EuLi2 [Fd-3m] was studied in PET-OMat-S (machine-learned potential), where its ΔEf equals 0.01 eV per atom.

FeZnTe2 [P-4m2] (+3.6% biaxial strain in the (001) plane) was studied in rev-vdW-DF2 (remark: doubtful), where its DOS within ~0.4 eV of EF equals 0.797 states/eV per atom.

AlInO3 [R32] (ε_biax = +1.6% in the (11-20) plane) was studied in HSE06@PBE, where its theoretical Eg (direct) equals 4.316 eV.

MoTiS4 [Pm] was studied in GFN1-xTB (tight binding) (remark: without LO-TO splitting), where its ω_max(Γ) equals 366 cm-1.

InCu3 [Pm-3m] (constrained to the Cu3Ge lattice) was studied in DFT-PBE, where its theoretical electronic band gap equals 0.00 eV.

Within LAK, AlHfC2 [R-3m] (ε_biax = +2% in the (0001) plane) is found to have an average volume per atom of 11.6 Å³ per atom.

Al2LaRbGe2 [Pmm2] was studied in DFT-PBE, where its ΔEf equals -0.27 eV per atom.

t-ZrO2 (ε_biax = -1% in the (110) plane) was studied in GW (G0W0@PBE), where its theoretical Eg (direct) equals 5.558 eV. When ZrO2 (tetragonal, P42/nmc) is measured, the smallest direct gap is 5.87 eV (film, nanostructure, 5 nm layers in Al2O3 nanolaminate, Al2O3 absorption subtracted, optical transmission and reflection).

SnHfCl6 [P312] (external pressure of 3 GPa) was studied in PBE+D3(BJ), where its average volume per atom equals 25.4 Å³ per atom.

Hf4C3N [Cmmm] was studied in DFT-PBEsol, where its ΔEf equals -1.32 eV per atom.

Within DFT-r2SCAN, Nb2TaN3 [I4/mmm] is found to have a DOS within ~0.2 eV of EF of 0.417 states/eV per atom.

Nb2O5 [P2_1/m] was studied in PBE0@PBE, where its theoretical Eg (direct) equals 5.493 eV. As measured, Nb2O5 (orthorhombic, Pbam) has a band gap of 3.5 eV.

Within DFT-PBE, W6ZnSiSe6 [P-6] (+1.5% uniaxial strain along [0001]) is found to have an a-axis lattice constant of 8.247 Å, a c-axis length of 4.665 Å, a D_calc of 10.10 g/cm3, a ⟨dNN⟩ of 2.663 Å, a shortest W–neighbor distance in the first coordination shell of 2.591 Å and a largest W–ligand distance in the first coordination shell of 2.813 Å.

BiBa4Sb [Cmmm] was studied in DFT-PBE, where its ΔEf equals -0.82 eV per atom.

W2C [P-31m] was studied in DFT-PBEsol, where its D_calc equals 17.04 g/cm3, its ⟨dNN⟩ equals 2.092 Å, its a-axis lattice constant equals 5.201 Å, its c-axis length equals 4.737 Å and its shortest W–X distance (X any atom) equals 2.087 Å. Measurements on it find a = 5.184, c = 4.721 Å (ε-Fe2N type, powder, quenched from 2370-2670 K, neutron diffraction). Measurements on W2C (hexagonal close-packed, P63/mmc) find a density of 17.34 g/cm³ (X-ray density).

Within MACE-MPA-0 (machine-learned potential), Zr3HfS8 [R-3m] (remark: without LO-TO splitting) is found to have an ω_max(Γ) of 328 cm-1.